Formula & Symmetry & expt. & Theory & Remark & Formation energy [eV per atom] \\
\hline
RhSbTe & Pmn21 & - & HSE & doubtful: it includes the strain energy of another functional's geometry & -0.72 \\
Ru4Al5Ge & Cmmm & - & PET-OMAD-S (machine-learned potential) & - & -0.62 \\
trigonal PdTeSe & P-3m1, no. 164 & - & rMS-RPBEl & doubtful: it includes the strain energy of another functional's geometry & -0.27 \\
tetragonal Cs2RbFe2F7 & I4/mmm, no. 139 & - & PBE+U & - & -2.82 \\
tetragonal MgCu2GeSe4 & I-4, no. 82 & - & PET-OMat-S (machine-learned potential) & - & -0.48 \\
triclinic C14H18Br2At2N2 & P-1, no. 2 & - & PET-MAD-S 1.6 (machine-learned potential) & - & -0.15 \\
cubic nickel diphosphide & - & NiP2 (C2/c): formation enthalpy = -40 kcal/mol (298 K) & GGA-PBEsol & - & -0.48 \\
monoclinic C6F4I2 & P21/c, no. 14 & - & rVV10 & - & -0.61 \\
triclinic C12H4F4Cl2Se2 & P-1, no. 2 & - & rVV10 & doubtful: the cell isn't fully relaxed & -0.32 \\
hexagonal BaMgAu & P-62m, no. 189 & - & TM & doubtful: it includes the strain energy of another functional's geometry & -0.41 \\
monoclinic Y2LuScS6 & C2/m, no. 12 & - & GGA-PBEsol & - & -2.09 \\
TiSnPtS6 & R3 & - & MACE-MPA-0 (machine-learned potential) & doubtful: it includes the strain energy of another functional's geometry & -0.60 \\
tetragonal ordered BaMgAl0.25Ga0.75 & I4mm, no. 107 & - & MS0 & doubtful: it includes the strain energy of another functional's geometry & -0.28 \\
Au6ZnGa & Cmmm & - & GGA-PBEsol & - & -0.11 \\
monoclinic Mn3Pd4 & C2/m, no. 12 & - & r²SCAN & not the ground state & -0.36 \\
triclinic C6H12Cl2HgN4O3 & P-1, no. 2 & - & rVV10 & - & -0.47 \\
V3Ga3Al2 & Pmmm & - & r²SCAN+SOC & - & -0.21 \\
Si2CO6 & C222 & - & MACE-MPA-0 (machine-learned potential) & - & -2.22 \\
PdPt2SbTe & P21/m & - & r²SCAN & - & -0.29 \\
tetragonal Ba4Mg3Al & P4/mmm, no. 123 & - & PET-OMAD-S (machine-learned potential) & - & -0.04 \\
cubic ordered Ba0.75Sr0.25Po & Pm-3m, no. 221 & - & GGA-PBEsol & - & -1.53 \\
monoclinic BiSbSe3 & P21/m, no. 11 & - & AM05 & - & -0.31 \\
rhombohedral Ca2AuO2Cl & R-3m, no. 166 & - & HSE & - & -2.20 \\
rhombohedral MgMn4SeTe4 & R3m, no. 160 & - & r²SCAN & - & -0.71 \\
Tm3PbB & Pm-3m & - & PET-OMat-S (machine-learned potential) & - & -0.43 \\
rhombohedral ordered Mg0.25Hg0.5Zn0.25Te & R3m, no. 160 & - & r²SCAN & - & -0.48 \\
cubic Ti5Ni3 & Im-3m, no. 229 & - & r²SCAN & - & -0.19 \\
Hg2BeSTe2 & I-4m2 & - & LDA & - & -0.23 \\
cubic SnSe (tin(II) selenide) & F-43m, no. 216 & SnSe (Pnma): formation enthalpy = -92 kJ/mol (298 K) & GGA-PBEsol & - & -0.12 \\
tetragonal Rh5Co & P4/mmm, no. 123 & - & MS1 & doubtful: it includes the strain energy of another functional's geometry & 0.02 \\
orthorhombic ordered LaScHf0.5Zr0.5Pt2 & C222, no. 21 & - & SevenNet-0 (machine-learned potential) & doubtful: it relaxed to a cell whose proportions differ from the given one's by over 8% & -0.95 \\
La2Ti2HfZrPt4 & C222 & - & OFR2 & - & -0.91 \\